DFT results

Calculations on orthorhombic Zn2AgSr [Pmn21] with r2SCAN yield an average volume per atom of 23.1 Å3/atom.